Computed values

Formula & Case & Functional & Remark & Shortest Cu–Cu bond length [Å] & Longest Cu-Cu bond distance [Å] & Length of the Cu-O bond to the adsorbed species [Å] \\
\hline
bare Cu(111) slab & surface Cu atom (bonded to 9 Cu, and to O of the adsorbate; 0.2 Å above the adsorbate-free surface's top heavy atom) beside the adsorbed product of the step AlMe2(OiPr) → AlMe(OiPr)* + Me*, at a coverage of 1.14/nm² & r2SCAN+rVV10 & the product may have lower forms & 2.53 & 2.62 & 2.15 \\